Calculated properties

Q: What does r2SCAN+U+rVV10 give for the (211) surface of TiF4 (P1)?
A: The surface formation energy is 0.23 J/m2.

Q: What does r2SCAN+rVV10 give for the (101) surface plane of PtSbI (P2$_{1}$/m, #11)?
A: The surface formation energy is 0.27 J/m2.